We ran DFT (LDA) on the layered Ruddlesden-Popper perovskite Ca3Zr2O7 ((001) film at +2% biaxial strain, space group Cmc21, the ideal Ruddlesden-Popper cell's axes a ≤ b, single domain at 0 K and fixed strain) (remark: not checked against measurements) and found that its lowest principal static permittivity is 20.8, its middle principal static permittivity is 31.5 and its highest principal static permittivity is 32.5.
We ran B2GP-PLYP-D3(BJ)//ωB97X-D3(BJ) on gaseous GaF3(thf) (name: trifluoro(tetrahydrofuran)gallium) (remark: not checked against measurements) and found that its vertical ionization energy is 11.84 eV, its adiabatic ionization energy (the cation is in loosely held pieces) is 10.49 eV, its adiabatic electron affinity (the anion is in loosely held pieces) is 0.69 eV and its anion vertical detachment energy (the anion is in loosely held pieces) is 3.60 eV.
When the reaction O-H* + MoO2Cl2 → O-MoO2Cl* + HCl at a full inhibitor layer of 1,3-diisopropylimidazol-2-ylidene (bound by IiPr + H* → C9H17N2*; 0.7 per nm²) on amorphous SiO2 surface bearing 4.1 OH groups per nm² (slab cell with a surface area of 1.45 nm²) is calculated with rev-vdW-DF2//r2SCAN+rVV10 (remark: not checked against measurements; from a constrained structure, not a true saddle; one patch of a glass that a learned potential made; the slab has a lower form), the transition-state energy (relative to the separated reactants) is -0.46 eV and the activation barrier (from the adsorbed state) is 0.84 eV.
When an O atom (neighbours Ga at 1.85 Å (which has 4 O), Zn at 1.99 Å (4 O), Zn at 2.04 Å (4 O), Zn at 2.22 Å (4 O); 2.37 Å from the defect) at interstitial H (charge -1; as H on metal; nearest metals Zn at 1.7 Å, In at 1.9 Å, Zn at 2.3 Å, Zn at 2.9 Å and Ga at 3.1 Å) in amorphous In-Ga-Zn oxide (In:Ga:Zn = 1:1:2) is calculated with DFT (r2SCAN) (remark: not checked against measurements; a learned potential made the glass; usually not the lowest form at this charge; includes a lasting rearrangement of the glass; without the cell's charged background, about 0.2 eV higher per unit of positive charge; with the core hole its sign may differ), the initial-state O 1s binding-energy shift (relative to its element's mean in the defect-free film) is -0.15 eV and the initial-state O 1s binding-energy shift (relative to the same atom without the defect) is -0.59 eV.
We ran r2SCAN + T-matrix and Boltzmann transport on Mg on Be's site in wurtzite BeO [P63mc] (neutral, 1e20 defects/cm³) (remark: this method missed its lab check) and found that its mean phonon-defect scattering rate from the mass change alone (3 THz) is 0.16 ns⁻¹, its mean phonon-defect scattering rate from the mass change alone (4 THz) is 0.56 ns⁻¹, its mean phonon-defect scattering rate from the mass change alone (6 THz) is 4.3 ns⁻¹, its mean phonon-defect scattering rate from the mass change alone (8 THz) is 27 ns⁻¹, its mean phonon-defect scattering rate from the mass change alone (12 THz) is 46 ns⁻¹ and its mean phonon-defect scattering rate from the mass change alone (16 THz) is 71 ns⁻¹.
We ran r2SCAN-D4//ωB97X-D3(BJ) on the gas-phase dissociation Rh(SiH3)(CO)4 → Rh(CO)4 + SiH3 (remark: not checked against measurements) and found that its bond dissociation energy at 0 K is 2.54 eV.
When EtOH adsorbed on amorphous Al2O3 with 7.2 OH per nm² (0.90 intact molecules per nm²) is calculated with RPA+rSE@PBEsol//r2SCAN+rVV10 (remark: not checked against measurements; one small patch, and a learned potential made the glass; the surface is metastable, as it has a lower form), the adsorption energy (negative if bound) is -1.13 eV.
When the reaction Zr(CF3COO)* + CF3COOH(g) → Zr(CF3COO)2* + H* (on O) at a top Zr atom (originally bonded to 6 O) on clean (-111)-oriented slab of monoclinic ZrO2 (A = 1.33 nm² per surface cell) is calculated with rev-vdW-DF2//r2SCAN+rVV10 (remark: not checked against measurements; a state may be metastable), the reaction energy of the ligand's uptake is -1.85 eV.
When an isolated H adatom on Ni(111) is calculated with RPBE (remark: not checked against measurements), the adsorption energy from the free atom (negative if bound) is -2.701 eV.
We ran B2GP-PLYP-D3(BJ)//ωB97X-D3(BJ) on the gas-phase dissociative ionization e⁻ + SnEtCl → SnEt + Cl⁺ + 2 e⁻ (remark: not checked against measurements) and found that its thermochemical threshold energy at 0 K is 16.86 eV.
When CCC* → C2* + C* on Mo(110) is calculated with harmonic transition-state theory on RPBE//rev-vdW-DF2, the log10 of the forward rate constant in s⁻¹ (200 °C) is 3.9, the log10 of the forward rate constant in s⁻¹ (300 °C) is 5.5, the log10 of the forward rate constant in s⁻¹ (400 °C) is 6.7 and the log10 of the backward rate constant in s⁻¹ (300 °C, per site at unit coverages) is -0.6.
When the gas-phase dissociative ionization e⁻ + Mo(CO)2 → Mo(CO)⁺ + CO + 2 e⁻ is calculated with CCSD(T)//ωB97X-D3(BJ) (remark: not checked against measurements; a large triples correction; a ground state's spin is unsure), the thermochemical threshold energy at 0 K is 8.02 eV.
We ran DFT (r2SCAN) on CuAu3 [Pm-3m] (remark: not checked against measurements) and found that its squared Drude plasma energy is 55.9 eV².
When wurtzite AlN co-doped with Mg (12.5% of cation sites) and Sn (12.5% of cation sites) (fully relaxed, single Al36Mg6Sn6N48 SQS, single domain) is calculated with DFT-PBEsol (remark: not checked against measurements), the piezoelectric constant e33 is 1.66 C/m², the piezoelectric constant e31 is -0.67 C/m², the piezoelectric constant e15 is -0.38 C/m² and the piezoelectric constant e31,f of a clamped film is -1.24 C/m².
We ran r2SCAN on r2SCAN+rVV10 geometries on the adsorbed product of the step O-H* + AlEt3 → O-AlEt2* + C2H6 on hydroxylated monoclinic HfO2(-111), with 2.3 terminal OH and 2.3 bridging OH per nm² (coverage 0.76 per nm²) (remark: the product may have lower forms) and found that its shift of the vacuum level by the adsorbate (relative to the adsorbate-free surface) is -0.02 eV.
We ran DFT (LDA) on Sc-doped polar orthorhombic HfO2 (Pca2₁) with Sc on 18.8% of cation sites and charge-compensating vacancies on 4.69% of O sites (stress-free, single Hf26Sc6O61 special quasirandom structure, lowest-barrier path found without constraints for polarization reversal in 32 formula units) (remark: not checked against measurements; the polar phase is strongly distorted; a more distorted form of the stress-free polar phase is lower) and found that its switching barrier is 52.5 meV per formula unit.
When an isolated pair of neutral Kr and Mo atoms (lowest electronic state found, head-on collision, by centre-of-mass energy) is calculated with scalar-relativistic MP2 (remark: not checked against measurements; less sure, as one determinant describes the pair poorly), the distance of closest approach (at 3 eV) is 2.109 Å.
We ran r2SCAN+rVV10//rev-vdW-DF2 on the elementary step SiHF2* + * → SiHF* + F* on NbSi2(10-12) with Si termination (remark: not checked against measurements; the surface itself rearranges) and found that its reaction energy (each species adsorbed separately) is -0.10 eV.
When a neutral Zn atom interacting with a neutral Rh atom in vacuum (lowest electronic state found, relative to the separated-atom limit) is calculated with scalar-relativistic LDA (remark: not checked against measurements), the interaction energy (0.7 Å apart) is 595.6 eV, the interaction energy (0.8 Å apart) is 352.2 eV, the interaction energy (0.9 Å apart) is 216.7 eV, the interaction energy (1 Å apart) is 135.1 eV, the interaction energy (1.1 Å apart) is 84.37 eV and the interaction energy (1.2 Å apart) is 52.60 eV.
We ran hybrid DFT (HSE06) on N replacing O in hafnon (hafnium silicate) (ground-state configuration in each charge state) (remark: the supercell may bias an open shell's anisotropy; not checked against measurements) and found that its slope of the formation energy with tensile biaxial strain in the (001) plane (charge 0) is -44 meV/%, its slope of the formation energy with tensile strain under uniaxial stress along [100] (charge 0, minimum over orientations) is -45 meV/% and its slope of the formation energy with tensile strain under uniaxial stress along [100] (charge 0, maximum over orientations) is 3 meV/%.
When a Ga atom (bonded to 4 O; to 5 O without the defect; 3.93 Å from the defect) at an O vacancy (charge 0; the missing O was bonded to 3 Ga; nearest metals Ga at 1.6 Å, Ga at 1.6 Å, Ga at 1.9 Å, Ga at 3.4 Å and Ga at 3.5 Å) in amorphous Ga2O3 (a-Ga2O3) is calculated with HSE06 on r2SCAN geometries (remark: such values missed their lab check; a learned potential made the glass), the quadrupole coupling C_Q of ⁷¹Ga is -7.0 MHz.
We ran HSE06+rVV10 on r2SCAN+rVV10 geometries on single Nb adatom on free-standing pristine graphene (remark: not checked against measurements; assumes that the spin changes freely) and found that its barrier to pass through the sheet from where it lands is 7.21 eV.
We ran ωB97M-V//PBE0-D3(BJ) on the gas-phase reaction SnCl3(O2CH) → SnHCl3 + CO2 (remark: not checked against measurements) and found that its activation enthalpy at 298 K (one step) is 178.0 kJ/mol, its Gibbs energy of activation at 298 K and 1 bar (one step) is 178 kJ/mol, its Gibbs energy of activation at 500 K and 1 bar (one step) is 178 kJ/mol and its Gibbs energy of activation at 700 K and 1 bar (one step) is 178 kJ/mol.
We ran r2SCAN-D4/SMD//B3LYP-D4 on the reaction of aqueous OH⁻ with Si(SiH3)3-F (a cluster model of Si after halogen etching) that breaks the Si-F bond (3 extra explicit H2O, [etchant] = 1 M, associative pathway) (remark: this method missed its lab check; in ωB97M-V/SMD it lies below a neighboring minimum, so is no barrier from that side) and found that its Gibbs energy of the first transition state relative to the separated reactants (Si-O forms and H transfer, 25 °C) is 17.5 kJ/mol.
When C interstitial inside the layer of free-standing monolayer 1T-SnS2 is calculated with rev-vdW-DF2 (remark: such values missed their lab check), the transition level above valence band (+2/+1) is 0.37 eV, the transition level below conduction band (+2/+1) is 1.12 eV and the transition level relative to the vacuum level (+2/+1) is -6.58 eV.
When the gas-phase reaction SiMe3(tBu) → SiMe3 + tBu is calculated with a collision-limit estimate on PBE0-D3(BJ) (remark: not checked against measurements), the log10 of an upper bound on the high-pressure rate constant in s⁻¹ (200 °C) is -14.8, the log10 of an upper bound on the high-pressure rate constant in s⁻¹ (300 °C) is -8.6 and the log10 of an upper bound on the high-pressure rate constant in s⁻¹ (400 °C) is -4.3.
When an O atom (neighbours Zn at 1.93 Å (which has 4 O), In at 2.18 Å (5 O), In at 2.21 Å (6 O), In at 2.30 Å (5 O)) in non-crystalline In-Zn oxide of metal composition In:Zn = 1:1 (pristine, quenched model 1, 1 eV broadening, energies calibrated against the measured ZnO peak) is calculated with r2SCAN with a full core hole (remark: such values missed their lab check; a learned potential made the glass), the onset of the O K-edge absorption (where the cross-section reaches 0.25 Mb) is 531.77 eV, the centroid of the O K-edge absorption (over 528 to 548 eV) is 538.20 eV, the peak energy of the O K-edge absorption (1st of 4 peaks) is 533.2 eV, the peak energy of the O K-edge absorption (2nd of 4 peaks) is 535.6 eV, the peak energy of the O K-edge absorption (3rd of 4 peaks) is 538.0 eV and the peak energy of the O K-edge absorption (4th of 4 peaks) is 541.5 eV.
We ran PBEsol ΔSCF on r2SCAN+rVV10 geometries on a surface Ti atom (bonded to 5 N, and to Cl of the adsorbate; 0.1 Å above the adsorbate-free surface's top heavy atom) beside the adsorbed product of the step HfCl4 → HfCl3* + Cl* on clean TiN(100) surface (adsorbate coverage of 0.86 per nm²) (remark: its lab check passed, but had no case like this; the program warned about the relaxation's electronic state; its calibration, in a metal, may not carry over; the product may have lower forms) and found that its core-level Ti 2p3/2 binding energy (from the Fermi level, calibrated to one measured line) is 455.19 eV.
We ran hybrid DFT (HSE06) on Hf0.5Zr0.5O2 in the polar orthorhombic Pca2_1 structure with Gd replacing 3.12% and Ga replacing 3.12% of the cations, charge-balanced by vacancies on 1.56% of the O sites (0 GPa, Hf15Zr15GdGaO63 quasirandom supercell, single configuration) (remark: not checked against measurements; 4f levels left out) and found that its computed band gap (counting any defect levels) is 5.16 eV.
We ran PBE0-D3(BJ)//ωB97X-D3(BJ) on the gas-phase dissociative electron attachment e⁻ + InCl3(PMe3) → InCl2(PMe3) + Cl⁻ (remark: not checked against measurements) and found that its thermochemical threshold energy at 0 K is 0.47 eV.
When the reaction N-H* + Hf(OtBu)4 → N-Hf(OtBu)3* + tBuOH (Hf(OtBu)4 = tetrakis(tert-butoxo)hafnium) on amorphous Si3N4 with surface densities of 4.3 NH2 and 4.3 NH per nm² (2.33 nm² supercell, gas pressure 10 Pa) is calculated with transition-state theory on HSE06-D3(BJ)//r2SCAN+rVV10 (remark: r2SCAN+rVV10 missed its lab check on sticking probabilities; its edge-sharing tetrahedra may be unusually reactive; one patch of a glass that a learned potential made; the slab has a lower form), the log10 of the net rate per site in s⁻¹, ignoring competing reactions (150 °C) is 4.1, the log10 of the net rate per site in s⁻¹, ignoring competing reactions (250 °C) is 3.0, the log10 of the net rate per site in s⁻¹, ignoring competing reactions (350 °C) is 1.4 and the log10 of the net rate per site in s⁻¹, ignoring competing reactions (450 °C) is 0.3.
We ran RPBE on Cu3 on θ-TaN(0001) terminated by a full NH layer in place of the next N (without surface reaction) (remark: the same calculation in r2SCAN+rVV10 missed its lab check; a lower flat form between the capping groups may have been missed; an idealized termination) and found that its energy of the heaped or upright form less the flat-lying form is -1.09 eV.